Calculated properties

- Cu₃SbSe₄ in P4̄3m, neutral antisite Sb on the Se sublattice, 32 atoms/cell: HSE DOS within ~0.4 eV of E_F 0.246 states/eV per atom
- Rh₃Bi₂S₂ in I2₁3: HSE DOS within ~0.4 eV of E_F 0.387 states/eV per atom